Computed values

[rev-vdW-DF2] CHOH adsorbed on Mo(110) precovered with 2.3 (Cp) per nm², 1.75 nm² cell: net QTAIM charge on the adsorbate = -0.84 e, work function change upon adsorption, ΔΦ = 0.08 eV, upper end of the adsorbate's harmonic vibrational spectrum = 3470 1/cm
[rev-vdW-DF2] Si(CH3)2(OC(CH3)(CHC(CH3)(O))) on a (0001)-oriented ruthenium surface: net QTAIM charge on the adsorbate = -0.46 e, work-function difference between the surface with and without the adsorbate, one adsorbate per 1.59 nm² = -0.79 eV, upper end of the adsorbate's harmonic vibrational spectrum = 3051 1/cm
[rev-vdW-DF2] MoH2(cyclo[CCHCHCHCH])Cp adsorbed on Si-terminated tetragonal MoSi2(112): net QTAIM charge on the adsorbate = -1.61 e, work-function difference between the surface with and without the adsorbate, one adsorbate per 1.65 nm² = -0.58 eV, upper end of the adsorbate's harmonic vibrational spectrum = 3145 1/cm
[r2SCAN+rVV10] iPrOH adsorbed on bare InP(110), coverage 0.68 per nm², intact: net atoms-in-molecules (Bader) charge on the adsorbate = 0.00 e, adsorption-induced vacuum level shift = -0.55 eV
[r2SCAN+rVV10] HI on an isolated monolayer of MoS2, undissociated, 0.72 molecules/nm²: net atoms-in-molecules (Bader) charge on the adsorbate = 0.00 e, adsorption-induced vacuum level shift = -0.11 eV
[r2SCAN+rVV10] NH2/Si(111):Cl, with each top-layer Si bonded to a single Cl, undissociated, 0.87 molecules/nm² (remark: distant slab atoms move, so it may depend on the cell's size; at best metastable, as a reacted form is lower in r2SCAN+rVV10; some Bader basins are ill defined): net atoms-in-molecules (Bader) charge on the adsorbate = -0.85 e
[r2SCAN+rVV10] aniline adsorbed on chlorinated monoclinic HfO2(-111), with 2.3 terminal Cl and 6.9 bridging Cl per nm², undissociated, 0.76 molecules/nm²: net atoms-in-molecules (Bader) charge on the adsorbate = 0.08 e, adsorption-induced vacuum level shift = -0.34 eV
[rev-vdW-DF2] CH3CH(CH3)NCHCNCH(CH3)CH3 on Co/Si-terminated CoSi(100): net QTAIM charge on the adsorbate = -1.38 e, work-function difference between the surface with and without the adsorbate, one adsorbate per 1.56 nm² = -0.93 eV, upper end of the adsorbate's harmonic vibrational spectrum = 3073 1/cm
[r2SCAN+rVV10] SF4 on the bare (010) surface of orthorhombic NiSi (Pnma, b the shortest lattice parameter), undissociated, 0.89 molecules/nm² (remark: the thin slab distorts; the surface is metastable, as it has a lower form; at best metastable, as a reacted form is lower in r2SCAN+rVV10): net atoms-in-molecules (Bader) charge on the adsorbate = -0.96 e, adsorption-induced work function change = 0.63 eV
[r2SCAN+rVV10] butanal adsorbed on hydroxylated anatase TiO2(001), with 4.7 terminal OH per nm², undissociated, 0.78 molecules/nm² (remark: the real surface's reconstruction is left out; at best metastable, as a reacted form is lower in r2SCAN+rVV10; a bond of the surface opens): net atoms-in-molecules (Bader) charge on the adsorbate = -0.03 e, adsorption-induced vacuum level shift = -0.69 eV
[rev-vdW-DF2] H2 adsorbed on Al-terminated RuAl(100) precovered with 14.9 F per nm², 1.07 nm² cell (remark: the surface itself rearranges): net QTAIM charge on the adsorbate = 0.01 e, work function change upon adsorption, ΔΦ = -0.05 eV, upper end of the adsorbate's harmonic vibrational spectrum = 4288 1/cm
[r2SCAN+rVV10] MoF6 on (2×1) Si0.5Ge0.5(100) with the dimer dangling bonds saturated by hydrogen, one H per dimer atom, undissociated, 0.82 molecules/nm² (remark: the gap nearly closes, so it's sensitive to the cell and method; one random arrangement of the alloy; at best metastable, as a reacted form is lower in r2SCAN+rVV10): net atoms-in-molecules (Bader) charge on the adsorbate = -0.48 e, adsorption-induced vacuum level shift = 1.02 eV, absolute Hirshfeld spin moment of the adsorbate = 0.44 μ_B
[r2SCAN+rVV10] ZnEt2 adsorbed on GaN(0001), with NH2 on three in four of the top Ga atoms and NH3 on the rest, coverage 0.95 per nm², intact (remark: the slab has an unscreened polarization field): net atoms-in-molecules (Bader) charge on the adsorbate = -0.03 e, adsorption-induced vacuum level shift = 0.23 eV
[rev-vdW-DF2] CHCHCC adsorbed on Si-terminated PtSi(011) (axes b < a < c): net QTAIM charge on the adsorbate = -1.47 e, work-function difference between the surface with and without the adsorbate, one adsorbate per 1.58 nm² = -0.20 eV, upper end of the adsorbate's harmonic vibrational spectrum = 3058 1/cm
[rev-vdW-DF2] Ni(tmeda)Cl2 adsorbed on Al/Ni-terminated NiAl(110) precovered with 12.2 Al per nm², 1.64 nm² cell, tmeda: tetramethylethylenediamine (remark: an adsorbed state may be short-lived; it may split as it lands): net QTAIM charge on the adsorbate = -0.85 e, work function change upon adsorption, ΔΦ = -1.40 eV, upper end of the adsorbate's harmonic vibrational spectrum = 3059 1/cm
[r2SCAN+rVV10] butanal adsorbed on TiN(111), with a full layer of O in the places of the next N, undissociated, 1.08 molecules/nm² (remark: an idealized termination; a bond of the surface opens): net atoms-in-molecules (Bader) charge on the adsorbate = -0.06 e, adsorption-induced work function change = -2.15 eV
[rev-vdW-DF2] Ta(HF)N adsorbate on an ε-TaN(10-11) slab with N termination (remark: some starts fell apart, so it may be short-lived): net QTAIM charge on the adsorbate = -0.01 e, work-function difference between the surface with and without the adsorbate, one adsorbate per 1.12 nm² = -0.02 eV, upper end of the adsorbate's harmonic vibrational spectrum = 2282 1/cm
[rev-vdW-DF2] SiClCH3 on Si/Ti-terminated Ti5Si3(0001) (remark: the program warned about an electronic state; some starts fell apart, so it may be short-lived): net QTAIM charge on the adsorbate = -0.94 e, work-function difference between the surface with and without the adsorbate, one adsorbate per 1.44 nm² = 0.03 eV, upper end of the adsorbate's harmonic vibrational spectrum = 3033 1/cm
[r2SCAN+rVV10] atomic Cl adsorbed on hydroxylated α-Al2O3(1-102), with 4.1 terminal OH and 4.1 bridging OH per nm², areal density of adsorbates: 0.82 nm⁻²: net atoms-in-molecules (Bader) charge on the adsorbate = -0.44 e, adsorption-induced vacuum level shift = -0.01 eV, absolute Hirshfeld spin moment of the adsorbate = 0.46 μ_B
[rev-vdW-DF2] cyclo[CH(SiI2)CHCHCHCH] adsorbed on Si-terminated Mo3Si(110): net QTAIM charge on the adsorbate = -1.60 e, work-function difference between the surface with and without the adsorbate, one adsorbate per 1.35 nm² = -0.09 eV, upper end of the adsorbate's harmonic vibrational spectrum = 3014 1/cm
[rev-vdW-DF2] CN adsorbed on Ir(211): net QTAIM charge on the adsorbate = -0.78 e, work-function difference between the surface with and without the adsorbate, one adsorbate per 1.09 nm² = 0.06 eV, upper end of the adsorbate's harmonic vibrational spectrum = 1094 1/cm
[rev-vdW-DF2] Co(0001) with adsorbed CH3CH(C)NC(CH3)NCH(CH)CH3: net QTAIM charge on the adsorbate = -1.27 e, work-function difference between the surface with and without the adsorbate, one adsorbate per 1.33 nm² = -1.13 eV, upper end of the adsorbate's harmonic vibrational spectrum = 3061 1/cm
[r2SCAN+rVV10] GeH4 on amorphous InGaZnO4 with 6.9 OH/nm², undissociated, 0.86 molecules/nm² (remark: one small patch, and a learned potential made the glass; the surface is metastable, as it has a lower form): net atoms-in-molecules (Bader) charge on the adsorbate = 0.02 e, adsorption-induced vacuum level shift = -0.04 eV
[rev-vdW-DF2] Al(C2H5)3Cl adspecies on the Al termination of Al3Ta(110): net QTAIM charge on the adsorbate = -0.92 e, work-function difference between the surface with and without the adsorbate, one adsorbate per 1.4 nm² = 0.40 eV, upper end of the adsorbate's harmonic vibrational spectrum = 3001 1/cm